Calculated properties

Crystal, Symmetry, Case, Functional, Result
monoclinic Fe3BaAs3, "P21/m, no. 11", -, DFT (r2SCAN), crystal density 6.03 g cm⁻³; formation energy with respect to competing phases 44 meV per atom; E_coh 4.00 eV atom⁻¹; total DOS at the Fermi energy 0.25 per eV per atom
cubic Rh3Hf, "Pm-3m, no. 221", -, DFT (r2SCAN), crystal density 13.47 g cm⁻³; formation energy with respect to competing phases -94 meV per atom; E_coh 6.45 eV atom⁻¹; total DOS at the Fermi energy 0.80 per eV per atom
tetragonal Ga2SiS, "I-42d, no. 122", -, "r²SCAN+rVV10, for its lowest face", surface energy 0.89 J/m²; E_vac − E_VBM for this surface 5.34 eV
rhombohedral Zr2Te3 (11-20), "R-3, no. 148", -, r²SCAN+rVV10, work function 4.7 eV
monoclinic Cu2GeSe3 (010), "Cc, no. 9", -, RPBE, energy of hydrogen adsorption with the revised Perdew–Burke–Ernzerhof (RPBE) functional -0.10 eV
Zr8ON2, C2/m, (100) surface, DFT (r2SCAN), work function 3.4 eV
Rh2GeAs, Pmc21, -, DFT (r2SCAN), incompressibility 178 GPa
hexagonal Al3OsCa2, "P63/mmc, no. 194", temperature: 1500, PET-MAD, "difference between the highest and lowest coefficients of linear thermal expansion along the lattice axes over 300–1500 K, from molecular dynamics with a universal machine-learning interatomic potential 5.9 ppm/°C"
monoclinic Lu8Y7GaO32, "Cm, no. 8", -, DFT (r2SCAN), magnetic moment 0.0 μB per atom
tetragonal AlCa2O3Br, "P4/nmm, no. 129", -, DFT (r2SCAN), magnetic moment 0.0 μB per atom
rhombohedral Au7CaRa12 (4-1-32), "R-3, no. 148", -, DFT (r2SCAN), γ_surf 0.3 J/m²
trigonal In2Ag3 (12-32), "P-3m1, no. 164", -, DFT (r2SCAN), γ_surf 0.4 J/m²